r2SCAN+rVV10 run on hexagonal lutetium aluminum carbide (LuAl3C3) in P6_3/mmc, #194 finished: bulk modulus = 175 GPa
r2SCAN+DMFT at 600 K with J = 1 eV and a fixed double counting, paramagnetic, with an assumed rate for phonons run on Mn3Cu5 in Cmmm, j: 1.0, double counting: fixed, bands: r2scan, kelvin: 600 finished: paramagnet's resistivity at 600 K by DMFT = 107 μΩ cm, paramagnet's Seebeck coefficient at 600 K by DMFT = 15 μV/K
r2SCAN+rVV10 run on rhombohedral LiSbTe2 in R-3m, #166 finished: shear modulus = 22 GPa, Young's modulus = 55 GPa
r²SCAN run on monoclinic platinum germanide (Pt5Ge) in C2/m, #12 finished: spin polarisation of the current, negative for the minority spin = 0.00 %, lowest plasma frequency of any direction = 2.82 eV, highest plasma frequency of any direction = 3.42 eV, resistivity times mean free path = 17.5 10⁻¹⁶ Ω m², resistivity times mean free path, along the best axis = 14.6 10⁻¹⁶ Ω m², resistivity times mean free path, along the worst axis = 20.6 10⁻¹⁶ Ω m²
r²SCAN run on tetragonal magnesium mercury tin phosphide (MgHgSn2P4) in I-4, #82 finished: electron-phonon coupling λ with 0.1 holes per atom in r2SCAN = 0.38, logarithmic mean energy of the phonons that couple with 0.1 holes per atom in r2SCAN = 11.7 meV, superconducting temperature by anisotropic theory with 0.1 holes per atom in r2SCAN = 0.3 K, superconducting temperature with 0.1 holes per atom in r2SCAN = 0.3 K
r2SCAN+U run on orthorhombic Cr2SnTeO8 in Cmmm, #65 finished: free path beyond which half of the heat is carried at 300 K by the Boltzmann equation in r2SCAN+U = 104.3 nm, share of the heat-carrying phonons' scattering that is by four-phonon collisions at 300 K by the Boltzmann equation in r2SCAN+U = 4.0 %
r²SCAN run on LaMoO4 in I41/a finished: formation energy = -2.87 eV per atom
r²SCAN run on cubic titanium nickel oxide (Ti4Ni2O) in Fd-3m, #227 finished: bulk modulus = 170 GPa
r²SCAN run on monoclinic potassium gallium sulfide (K3GaS3) in P2_1/c, #14 finished: static dielectric constant = 7.4
r2SCAN+rVV10 run on Hg3In4S in Cmmm finished: formation energy = -0.17 eV per atom
r2SCAN+rVV10 run on Nowotny–Juza LiZnAs, (1 1 1) surface (remark: may be polar) finished: surface energy = 0.78 J/m²
r2SCAN+rVV10, averaged at 300 K run on trigonal Sn2Sb2Te4S in P-3m1, #164 finished: mean hole mass = 0.10 mₑ
r²SCAN run on Mg6FeO8 in Fm-3m finished: density = 3.72 g/cm³, energy above competing phases = 20 meV/atom, cohesive energy = 5.17 eV/atom
the Boltzmann equation for a metal (r2SCAN, scaled by Ziman's formula, with PBEsol's spin-orbit correction) run on tetragonal intermetallic Ta8Ir in I4/mmm, #139 finished: phonon-limited resistivity at 77 K by Ziman's formula in r2SCAN, with any correction for spin-orbit coupling = 5.14 μΩ cm
Meep, on r2SCAN+U with the gap of HSE06 run on orthorhombic NiTeO3 in Pnma, #62, gap: HSE06, wavelength: 241, period: 100, width: 30, height: 150 finished: wire-grid extinction ratio at 241 nm = 13.3 dB, wire-grid transmittance at 241 nm = 54 %
DD-RSH-CAM with spin-orbit coupling run on trigonal calcium magnesium arsenide (CaMg2As2) in P-3m1, #164 finished: calculated excess of the least direct gap over the band gap by DD-RSH-CAM = 0.59 eV
Boltzmann equation in the hybrid HSE06 run on monoclinic copper nickel vanadium oxide (CuNiV4O12) in C2, #5 finished: share of the lattice thermal conductivity that is tunnelling between modes at 300 K by the Boltzmann equation in HSE06 = 23.23 %, mean width of the phonons, as a share of their frequency, in HSE06 at 300 K = 4.3 %
r²SCAN run on monoclinic ZnIn2GeN4 in Pc, #7, temperature: 300, grain: 20 finished: lattice thermal conductivity in its best direction at 300 K by the Boltzmann equation in r2SCAN = 39.58 W/(m K), mean lattice thermal conductivity with one isotope of each element at 300 K by the Boltzmann equation in r2SCAN = 36.98 W/(m K), share of the heat-carrying phonons' scattering that is by four-phonon collisions at 300 K by the Boltzmann equation in r2SCAN = 3.9 %, free path beyond which half of the heat is carried at 300 K by the Boltzmann equation in r2SCAN = 291.4 nm, lattice thermal conductivity along a at 300 K by the Boltzmann equation in r2SCAN = 39.57 W/(m K), lattice thermal conductivity along b at 300 K by the Boltzmann equation in r2SCAN = 31.62 W/(m K)
r2SCAN+rVV10 run on monoclinic barium palladium sulfide (BaPd2S3) in P2_1/m, #11 finished: magnetic moment = 0.00 μB per atom
r²SCAN run on trigonal cadmium zirconium nitride (CdZrN2) in P3m1, #156, (11-20) surface finished: surface energy = 1.44 J/m²
r²SCAN run on 1T-TiTe2 in P-3m1, #164 finished: root-mean-square Fermi velocity = 4.54 10⁵ m/s, plasma frequency along a = 3.39 eV, plasma frequency along b = 3.39 eV, plasma frequency along c = 2.05 eV
HSE06 run on clinohedrite (CaZnSiO4·H2O) finished: calculated band gap = 5.66 eV
HSE06 run on monoclinic magnesium mercury zinc selenide (Mg2HgZn2Se5) in C2, #5 finished: calculated least direct gap = 2.22 eV, calculated band gap with spin-orbit coupling = 2.09 eV, density = 5.03 g/cm³, energy above competing phases = 12 meV/atom
GGA-PBEsol run on orthorhombic intermetallic DyCoSn in Pnma, #62 (remark: 4f moments left out; the magnetic order is undecided) finished: largest atomic moment = 0.35 μB, magnetisation = 0.00 T, size of the spin polarisation at Fermi level = 0.00 %, lead of parallel spins over the best other order = -2 meV per magnetic atom
HSE06 run on MgZnSi2P4 in I-4 finished: calculated band gap = 1.99 eV
AMSET without the carriers' screening of phonons (r2SCAN's bands fitted to HSE06's, with spin-orbit coupling) run on monoclinic copper cadmium gallium sulfide (CuCdGaS3) in Cm, #8 finished: share of polar phonons in the pure crystal's scattering of electrons at 900 K = 94 %, ratio of the best axis's peak power factor with electrons at 900 K by AMSET to the worst axis's at that doping = 1.6, peak power factor with electrons at 900 K by AMSET along the best axis = 7.2 μW/(cm K²), conductivity with 10¹⁹ electrons per cm³ at 900 K by AMSET = 91 S/cm, mobility with 10¹⁹ electrons per cm³ at 900 K by AMSET = 57 cm²/(V s)
strained cells' levels (r2SCAN, without spin-orbit coupling) run on tetragonal Cd4Te2SeS in I-42m, #121 finished: electrons' deformation potential = 3.9 eV
r²SCAN run on hexagonal intermetallic CaAg3Ga2 in P6/mmm, #191, (20-21) surface finished: work function = 3.76 eV
r²SCAN run on monoclinic manganese aluminum silicide (Mn2AlSi2) in C2/m, #12 finished: largest atomic moment = 2.02 μB, magnetisation = 0.71 T, size of the spin polarisation at Fermi level = 27 %
r2SCAN+U run on rhombohedral CrBO3 in R-3c, #167 (remark: the magnetic order is undecided) finished: magnetic moment = 0.60 μB per atom
r²SCAN run on tetragonal Ga4GeSb2Se in I-42m, #121 finished: calculated band gap = 0.31 eV
an index that was given by hand run on hexagonal Fe3Sn, gap: HSE06 (remark: with an index that was given by hand) finished: mask's difference in best focus between two pitches = 12.8 nm, thickness for an optical density of 3 at 193 nm = 53 nm, contrast of the mask's dense lines = 92.3 %, film's refractive index n at 193 nm = 1.07, film's extinction coefficient k at 193 nm = 2.12